compound & symmetry & method & result & experiment \\
\hline
hexagonal TiRhAs & P-62m, No. 189 & r2SCAN & ε$_2$ at 3 eV excluding the intraband (Drude) term 17; ε$_2$ at 5 eV excluding the intraband (Drude) term 7.9 & - \\
orthorhombic Sr$_2$Pd$_3$Sn$_4$ & Fmmm, No. 69 & r2SCAN & intensity reflection coefficient at 450 nm 55 %; intensity reflection coefficient at 550 nm 58 %; intensity reflection coefficient at 633 nm 60 %; intensity reflection coefficient at 650 nm 59 % & - \\
KCuScCl6 & C2 & r²SCAN+rVV10 & formation energy from the elements -1.89 eV per atom & - \\
monoclinic Na$_3$LiCuTeO$_6$ & C2, No. 5 & r²SCAN+U & magnitude of the Cu spin magnetic moment with spin-orbit coupling 0.70 μB; net spin magnetic moment including spin–orbit interaction 1.00 μB per formula unit & - \\
monoclinic HgFe$_2$Cl$_8$ & C2/m, No. 12 & r²SCAN+U+rVV10 shifted to the HSE06 gap & refractive index along the b axis at 589 nm 1.90; refractive index at 3° from [001] at a wavelength of 589 nm 2.03; principal refractive index at 589 nm (axis close to the bc-plane normal) 2.09 & - \\
monoclinic Cs$_2$Bi$_2$PuS$_6$ & C2/m, No. 12 & r²SCAN+rVV10 & electron m* at 11° relative to the a–b plane normal 23 m₀; conduction-band effective mass along b 44 m₀ & - \\
BaSrCu2Sb2 & P-3m1 & r²SCAN+rVV10 & ε$_2$ at 0.5 eV excluding the intraband (Drude) term 0.13; ε$_2$ at 0.75 eV excluding the intraband (Drude) term 0.01; ε$_2$ at 1 eV excluding the intraband (Drude) term 0.08; ε$_2$ at 1.25 eV excluding the intraband (Drude) term 0.59; ε$_2$ at 1.5 eV excluding the intraband (Drude) term 5.3; ε$_2$ at 2 eV excluding the intraband (Drude) term 19 & - \\
hexagonal Y$_3$Mg$_3$CuAg$_2$ & P-62m, No. 189 & r2SCAN & elastic constant C$_{11}$ 86.2 GPa; elastic constant C$_{12}$ 43.5 GPa; elastic constant C$_{13}$ 56.7 GPa; elastic constant C$_{33}$ 75.9 GPa; elastic constant C$_{44}$ 36.5 GPa & - \\
trigonal TlBaUBr$_6$ & P-31c, No. 163 & r²SCAN+U & in-plane electron effective mass m*$_{ab}$ 2.8 m₀; effective electron mass in the c direction 2.7 m₀ & - \\
rhombohedral BaPo(BO$_3$)$_2$ & R-3, No. 148 & r2SCAN & modulus of the boron nuclear quadrupole coupling e²Qq/h 2.59 MHz; highest ν$_{NQR}$(B) 1.30 MHz; EFG V$_{zz}$ (Po) 7.08 ×10²¹ V/m²; η$_Q$(Po) 0.00; EFG V$_{zz}$ (O) -6.87 ×10²¹ V/m²; η$_Q$(O) 0.94 & - \\
hexagonal CoNb$_3$S$_6$ & P6$_3$22, No. 182 & r2SCAN & shear elastic modulus 62.1 GPa; elastic modulus (E) 150 GPa; ν 0.21; D$_{calc}$ 5.04 g cm⁻³; hydrostatic bulk modulus 82.6 GPa; universal elastic anisotropy index 0.34 & density 5.14 g/cm³ (X-ray) \\
FrLiMgPo2 & I-4m2 & r²SCAN+rVV10 & ⟨q$_{Bader}$⟩(Fr) 0.76 e; ⟨q$_{Bader}$⟩(Li) 0.87 e; ⟨q$_{Bader}$⟩(Mg) 1.56 e; ⟨q$_{Bader}$⟩(Po) -1.60 e & - \\
Y4PdGe8 & Pmm2 & r2SCAN & ε$_2$ at 3 eV excluding the intraband (Drude) term 13; ε$_2$ at 5 eV excluding the intraband (Drude) term 9.6 & - \\
SrCF & C2/m & HSE06 & theoretical band gap E$_g$ 5.01 eV & - \\
ZnAu2F8 & P21/c & r2SCAN & elastic constant C$_{11}$ 64.8 GPa; elastic constant C$_{12}$ 14.6 GPa; elastic constant C$_{13}$ 21.3 GPa; elastic constant C$_{22}$ 32.8 GPa; elastic constant C$_{23}$ 13.9 GPa; elastic constant C$_{33}$ 45.1 GPa & - \\
orthorhombic ScZr$_2$Ti & Pmmn, No. 59 & r2SCAN & ⟨q$_{Bader}$⟩(Sc) 0.86 e; ⟨q$_{Bader}$⟩(Zr) -0.61 e; ⟨q$_{Bader}$⟩(Ti) 0.36 e & - \\
tetragonal TaCoIr$_2$ & P4/mmm, No. 123 & r2SCAN & Ta 5d projected DOS at the Fermi level (states/eV per Ta atom) 0.25; Co 3d projected DOS at the Fermi level (states/eV per Co atom) 0.64; Ir 5d projected DOS at the Fermi level (states/eV per Ir atom) 0.40 & - \\
Zr3Co3Si & C2/m & r2SCAN & Fermi-level density of states 0.60 per eV per atom & - \\
tetragonal Ru$_2$AlSi & P4/mmm, No. 123 & r2SCAN & number of 4d electrons per ruthenium atom in filled states 7.6; occupied Ru 4d band centre relative to E$_F$ -2.56 eV; number of 3p electrons per aluminum atom in filled states 2.0; occupied Al 3p band centre relative to E$_F$ -4.29 eV; number of 3p electrons per silicon atom in filled states 2.6; occupied Si 3p band centre relative to E$_F$ -4.67 eV & - \\
monoclinic MgCoBr$_4$ & C2/m, No. 12 & r²SCAN+U+rVV10 & volume 25.7 Å³ per atom & - \\
cubic ZnPaF$_6$ & Fm-3m, No. 225 & r2SCAN & magnetization M 0.12 μB/atom & - \\
ZnSbN & Cm & r²SCAN+rVV10 & total DOS at the Fermi energy calculated with SOC 0.18 per eV per atom & - \\
orthorhombic RbIn(SeO$_3$)$_2$ & Pnma, No. 62 & r²SCAN + SOC & magnitude of the valence-band spin splitting 0.00 meV; valence-band spin-splitting constant 0.00 eV Å; conduction-band spin splitting Δ$_c$ 0.00 meV; spin-splitting parameter α of the conduction band 0.00 eV Å & - \\
orthorhombic Nb$_3$MoCo$_2$ & Fmm2, No. 42 & r2SCAN & modulus of the cobalt nuclear quadrupole coupling e²Qq/h 11.9 MHz; highest ν$_{NQR}$(Co) 2.40 MHz & - \\